Calculations on the (0001) surface of ilmenite-type ZnSnO3 [R-3] (18.7 Å film) with DFT (PBEsol) yield an ionisation energy of 6.94 eV.